Computed values

[r2SCAN] MgCu2Zn10 in Fmmm, orthorhombic: interband contribution to ε2 at 0.5 eV = 141, interband contribution to ε2 at 0.75 eV = 94, interband contribution to ε2 at 1 eV = 66, interband contribution to ε2 at 1.25 eV = 47, interband contribution to ε2 at 1.5 eV = 35, interband contribution to ε2 at 2 eV = 23
[r2SCAN] Fe4Ni15Ru in P4/mmm: worst-axis ρ0λ = 11.7 ×10⁻¹⁶ Ω m², transport spin polarization Pt = 67 %
[r2SCAN] TiCuSn in I4/mmm: volume-normalised absorption cross-section of a small spherical particle in water over 400–700 nm = 15 μm²/μm³, volume-normalised absorption cross-section of a small spherical particle in water over 700–1350 nm = 4.6 μm²/μm³
[r2SCAN+rVV10] KSrInAs2 in C2/m: effective electron mass in the b direction = 0.10 mₑ, conduction-band effective mass at 9° from the a axis = 0.13 mₑ, electron effective mass along a direction 9° from the reciprocal axis c* = 0.28 mₑ
[r2SCAN+rVV10] LiHCO3 in P-1, triclinic: nearest-neighbour H–O distance = 1.02 angstrom, nearest-neighbour C–O distance = 1.26 angstrom, nearest-neighbour Li–O distance = 1.94 angstrom
[r2SCAN] LaHfSbO6 in P312, trigonal: me* (∥ ab) = 0.52 mₑ, conduction-band effective mass along c = 0.73 mₑ
[r2SCAN] K2BaRhO4 in I-4m2, tetragonal: average Bader charge of K = 0.82 e, average Bader charge of Ba = 1.58 e, average Bader charge of Rh = 1.28 e, average Bader charge of O = -1.13 e
[HSE06] RbTaBr6 in F-43m, cubic: computed bandgap energy = 2.76 eV
[r2SCAN] Zn2InAl in R-3m, rhombohedral: average QTAIM atomic volume of Zn = 18.7 Å³, average QTAIM atomic volume of In = 21.4 Å³, average QTAIM atomic volume of Al = 13.4 Å³
[r2SCAN] Sc2AsSe in P4/mmm: single-crystal elastic constant C11 = 166 GPa, single-crystal elastic constant C12 = 76.1 GPa, single-crystal elastic constant C13 = 30.9 GPa, single-crystal elastic constant C33 = 214 GPa, single-crystal elastic constant C44 = 46.7 GPa, single-crystal elastic constant C66 = 90.0 GPa
[r2SCAN] PaNp2S6 in Immm, orthorhombic: nearest-neighbour Pa–S distance = 2.75 angstrom, nearest-neighbour Np–S distance = 2.83 angstrom
[r2SCAN shifted to the HSE06 gap] YB3O6 in Ibam, orthorhombic: static refractive index n(0) = 1.70, optical dielectric constant = 2.91, real part of the complex refractive index at 589 nm = 1.72, birefringence in the long-wavelength limit = 0.025, Δn(589 nm) = 0.025, Abbe value = 75
[r2SCAN] Y3Rh3InSn2 in Amm2, orthorhombic: electron occupation of the 5p subshell per indium atom = 2.1, occupied In 5p band center relative to the Fermi level = -2.46 eV, electron occupation of the 5s subshell per tin atom = 1.3, occupied Sn 5s band center relative to the Fermi level = -7.88 eV, electron occupation of the 5p subshell per tin atom = 2.8, occupied Sn 5p band center relative to the Fermi level = -2.91 eV
[r2SCAN] Sc2NiGeSi in C2/m, monoclinic: single-crystal elastic constant C46 = 9.3 GPa
[r2SCAN] Pd4Zn3Al2 in C2/m: worst-axis ρ0λ = 15.7 ×10⁻¹⁶ Ω m²
[r2SCAN] Hf6ZnAl2 in P-62m, hexagonal: CIELAB lightness L* = 80, a* (CIELAB colour) = -3, CIELAB b* = 6, colour coordinate C* (CIELAB) = 7
[HSE06] ZrV2O6 in Cm, monoclinic: computed bandgap energy = 2.74 eV
[r2SCAN with spin–orbit coupling] Rb2SiS3 in C2/m, monoclinic: spin splitting ΔEVB = 0.00 meV, k-linear spin-splitting coefficient of the valence band = 0.00 eV Å, conduction-electron spin splitting = 0.00 meV, spin-splitting strength α in the conduction band = 0.00 eV Å
[r2SCAN shifted to the HSE06 gap with spin–orbit coupling] Tl2PbP2O7 in R32, rhombohedral: ordinary refractive index at 589 nm = 2.05, nc(589 nm) = 1.95
[r2SCAN] Ta2V3Mn in P6_3/mmc, hexagonal: average interband contribution to Im(ε) in the 800–2500 nm range = 43
[r2SCAN] BaSrMg2Sn2 in P-3m1: worst-axis ρ0λ = 128 ×10⁻¹⁶ Ω m²
[r2SCAN+rVV10] C3H8ClNO2 in P21/c: electron effective mass = 4.90 mₑ
[r2SCAN] Ti2Pd4Zn3 in C2/m: wavelength of the reflectance dip = 480 nm, dip reflectivity R_dip = 50 %
[r2SCAN+rVV10] NaInSnBr4 in P21/m: average QTAIM atomic volume of Na = 10.1 Å³, average QTAIM atomic volume of In = 33.4 Å³, average QTAIM atomic volume of Sn = 26.6 Å³, average QTAIM atomic volume of Br = 39.4 Å³